{"formula": "monoclinic MnGeTeO6", "sg": "P2_1/c, No. 14", "xc": "r²SCAN+U+rVV10", "maximum local moment m_max [Bohr magnetons]": 4.08, "μ_0M [T]": 0.00, "abs(P(E_F)) [%]": 0.00, "E(lowest non-FM order) − E(FM) [meV per magnetic atom]": -15}
{"formula": "hexagonal TiAs", "sg": "P6_3/mmc, No. 194", "case": "nonmagnetic calculation", "xc": "r2SCAN", "cell volume per atom [Å³ per atom]": 17.3}